DFT results

Formula	System	Functional	Remark	Result
(001) face of silicon (2×1 structure, rest of the surface covered with H)	band of the umbrella of SiH3 bonded to Ge (mixed with the umbrella of SiH3 bonded to Si; one mode per cell) at the reacting site after the step Si2H6(g) → SiH3* + SiH3* (at neighbouring atoms of two dimers in one row (bare Si and bare Ge)), in-plane cell area of 2.4 nm²	r²SCAN+rVV10	the product may have lower forms	harmonic wavenumber 848 cm-1; harmonic wavenumber with D in place of H 629 cm-1
α-cristobalite SiO2(101) with 4.9 single silanols per nm²	band of the C-H stretch of CH bonded to two C and Hf (8 modes per cell) at the reacting site after the step O-H* + Hf(MeCp)2Me(OMe) → O-Hf(MeCp)2(OMe)* + CH4, 1.6 nm² cell	PBEsol	such values missed their lab check in r2SCAN+rVV10; the product may have lower forms	harmonic wavenumber (intensity-weighted mean) 3135 cm-1